tetragonal Zr2TaNb6Pb (P4/mmm, tetragonal) was studied in DFT (r2SCAN), where its density equals 9.59 g/cm³, its energy above competing phases equals 80 meV/atom, its cohesive energy equals 6.07 eV/atom and its states at Fermi level equals 1.11 per eV per atom.
Within DFT (r2SCAN), rhombohedral SiTe (R3m, rhombohedral) is found to have a density of 5.11 g/cm³, an energy above competing phases of 368 meV/atom, a cohesive energy of 3.21 eV/atom and a states at Fermi level of 0.02 per eV per atom.